Simulation summary

Task: estimate the ωB97M-V//ωB97X-D3(BJ) result for the gas-phase dissociation Si(nPr)⁻ → Si + nPr⁻ (remark: not checked against measurements).
Answer: 0 K dissociation energy 3.69 eV

Q: What does ωB97M-V//ωB97X-D3(BJ) give for bond cleavage in isolated ZnF(NH₂)⁻ giving ZnF⁻ + NH₂ (remark: not checked against measurements)?
A: The 0 K dissociation energy is 1.79 eV.

Q: What does ωB97M-V//ωB97X-D3(BJ) give for the gas-phase dissociation GeCl3(SMe)⁻ → GeCl3 + SMe⁻ (remark: not checked against measurements)?
A: The 0 K dissociation energy is 2.84 eV.

Q: What does ωB97M-V//ωB97X-D3(BJ) give for the gas-phase dissociation SnF⁻ → Sn⁻ + F (remark: not checked against measurements)?
A: The 0 K dissociation energy is 4.86 eV.

Q: What does ωB97M-V//ωB97X-D3(BJ) give for loss of Cl⁻ from gaseous WF₄Cl⁻ to give WF₄ (remark: not checked against measurements)?
A: The 0 K dissociation energy is 2.26 eV.

Q: What does ωB97M-V//ωB97X-D3(BJ) give for the gas-phase dissociation ZnEt(OMe)⁻ → Zn(OMe)⁻ + C2H5 (remark: not checked against measurements; the ion is at best metastable)?
A: The 0 K dissociation energy is 1.13 eV.

Q: What does ωB97M-V//ωB97X-D3(BJ) give for the gas-phase dissociation MoCl4(PMe3)⁺ → MoCl3(PMe3)⁺ + Cl (remark: not checked against measurements)?
A: The 0 K dissociation energy is 1.78 eV.

Q: What does ωB97M-V//ωB97X-D3(BJ) give for the gas-phase dissociation InCl2(OMe)⁺ → InCl(OMe)⁺ + Cl (remark: not checked against measurements)?
A: The 0 K dissociation energy is 2.00 eV.

Q: What does ωB97M-V//ωB97X-D3(BJ) give for the dissociation of RuH₂(PF₃)₄⁺ into RuH₂(PF₃)₃ and PF₃⁺ in the gas phase (remark: not checked against measurements)?
A: The 0 K dissociation energy is 4.26 eV.

Q: What does ωB97M-V//ωB97X-D3(BJ) give for the gas-phase release of a singly charged chlorine cation from ZrCl₃(OSiH₃)⁺ to form ZrCl₂(OSiH₃) (remark: not checked against measurements)?
A: The 0 K dissociation energy is 7.07 eV.

Q: What does ωB97M-V//ωB97X-D3(BJ) give for the gas-phase dissociation acnac⁺ (rearranged) → CH3C(O)CHC(CH3)N + CH3⁺ (parent molecule: the neutral radical of the 4-methylamino-3-penten-2-onato ligand) (remark: not checked against measurements)?
A: The 0 K dissociation energy is 6.80 eV.

Q: What does ωB97M-V//ωB97X-D3(BJ) give for the gas-phase dissociation YOBr⁺ → YO + Br⁺ (remark: not checked against measurements)?
A: The 0 K dissociation energy is 6.98 eV.